At the transition-state theory on rev-vdW-DF2//r2SCAN+rVV10 (no better than guessing on published processes) level, the initial uptake of bis(ethylcyclopentadienyl)ruthenium after the inhibitor bis(dimethylamino)dimethylsilane (100 Pa; a layer with a one-molecule gap in each cell wherever it stays, which leaves SiOCH with none) on bare Mo(110) versus methylated amorphous SiO2 (SiOCH model) with 2.8 Si-CH3 per nm² and 1.4 OH per nm² (precursor at 10 Pa) (remark: this method missed its lab check on sticking probabilities; first steps on ideal surfaces, not a film's selectivity; one patch of a glass that a learned potential made; the slab may have a lower form; this approach missed its lab check on selectivity; uptake on Mo(110) may be too high; uptake on SiOCH may be too high) shows a log10[uptake rate on Mo(110) / uptake rate on SiOCH] at 250 °C of 17.8 and a log10[uptake rate on Mo(110) / uptake rate on SiOCH] at 350 °C of 15.0.